According to the RPA on the volume (on r²SCAN's orbitals), trigonal Ce2AsO2 (P-3m1) has a RPA atomic volume of 18.77 Å3/atom.